{"formula": "Nb3TaTi4", "sg": "P4/mmm", "xc": "DFT (PBEsol)", "DOS near EF (about ±0.2 eV) [states/eV per atom]": 1.885}
{"formula": "CaSc2Zn6", "sg": "P6/mmm", "case": "on the lattice of CaLa2Zn6", "xc": "DFT (PBEsol)", "DOS near EF (about ±0.2 eV) [states/eV per atom]": 0.759}
{"formula": "ScZr2Au3Al3", "sg": "Amm2", "case": "+1% isotropic strain within the (001) plane", "xc": "r2SCAN-L", "DOS near EF (about ±0.2 eV) [states/eV per atom]": 0.436, "strain-induced change in total energy [meV per atom]": 2.032, "mean in-plane normal stress in the tension-positive convention [GPa]": 1.842}
{"formula": "TaFe4Hg", "sg": "F-43m", "xc": "DFT (LDA)", "DOS near EF (about ±0.2 eV) [states/eV per atom]": 0.874, "degree of spin polarisation around EF [%]": -24.46, "highest spin moment of any atom [Bohr magnetons]": 1.453}
{"formula": "fluorite-type PtAl2", "sg": "Fm-3m", "case": "+2% uniaxial strain along [111]", "xc": "DFT (PBEsol)", "DOS near EF (about ±0.2 eV) [states/eV per atom]": 0.395, "Fermi-surface average of vF [10⁵ m/s]": 9.858, "strain-induced change in total energy [meV per atom]": 3.230, "stress along the uniaxial loading direction (positive for tension) [GPa]": 2.794}
{"formula": "ScCuGa2", "sg": "Cmcm", "xc": "HSE12", "DOS near EF (about ±0.2 eV) [states/eV per atom]": 0.292}
{"formula": "Cr8Al", "sg": "I4/mmm", "case": "[001] axis strained by +1%, remaining dimensions unchanged", "xc": "DFT (PBEsol)", "DOS near EF (about ±0.2 eV) [states/eV per atom]": 0.754, "strain-induced change in total energy [meV per atom]": 1.653, "stress along the uniaxial loading direction (positive for tension) [GPa]": 4.682}
{"formula": "In3Ga2AsSb4", "sg": "R3m", "case": "-0.5% biaxial strain in the (0001) plane", "xc": "DFT (r2SCAN)", "DOS near EF (about ±0.2 eV) [states/eV per atom]": 0.025, "strain-induced change in total energy [meV per atom]": 0.554, "mean in-plane normal stress in the tension-positive convention [GPa]": -0.535}
{"formula": "Pt8Ag", "sg": "I4/mmm", "xc": "HSE12s", "DOS near EF (about ±0.2 eV) [states/eV per atom]": 0.887}
{"formula": "CoNi", "sg": "Pm-3m", "measured": "CoNi (Fm-3m): ordered moment 1.8 μB (for Co, neutron diffraction)", "xc": "SCAN", "DOS near EF (about ±0.2 eV) [states/eV per atom]": 0.916, "Fermi-surface average of vF [10⁵ m/s]": 3.702, "degree of spin polarisation around EF [%]": -66.52, "highest spin moment of any atom [Bohr magnetons]": 1.984}
{"formula": "AgCO3", "sg": "R-3c", "case": "+3% biaxial strain in the (0001) plane", "xc": "SCAN", "DOS near EF (about ±0.2 eV) [states/eV per atom]": 0.471}
{"formula": "FeTi2Si2", "sg": "P4/mbm", "xc": "BEEF-vdW", "DOS near EF (about ±0.2 eV) [states/eV per atom]": 0.558, "degree of spin polarisation around EF [%]": -3.08, "highest spin moment of any atom [Bohr magnetons]": 1.052}
{"formula": "titanium monosilicide (TiSi)", "sg": "Cmmm", "xc": "GW (G0W0 from PBEsol)", "DOS near EF (about ±0.2 eV) [states/eV per atom]": 0.539, "Fermi-surface average of vF [10⁵ m/s]": 4.580}
{"formula": "CaCoNiSi2", "sg": "P42/mmc", "xc": "HSE12", "DOS near EF (about ±0.2 eV) [states/eV per atom]": 0.384}
{"formula": "HoCoC", "sg": "P42/mmc", "case": "at 2.5 GPa", "xc": "DFT (PBEsol)", "DOS near EF (about ±0.2 eV) [states/eV per atom]": 3.185, "degree of spin polarisation around EF [%]": -85.86, "highest spin moment of any atom [Bohr magnetons]": 3.688}
{"formula": "HfAu4Hg", "sg": "C2/m", "xc": "DFT (PBEsol)", "DOS near EF (about ±0.2 eV) [states/eV per atom]": 0.331}